Within vdW-DF, Sc₂LiAgSe₄ (Ima2) (remark: doubtful: it includes the strain energy of another functional's geometry) is found to have a mixing enthalpy with respect to P-421m ScAgSe₂ and P-421m ScLiSe₂ of -0.604 meV per atom.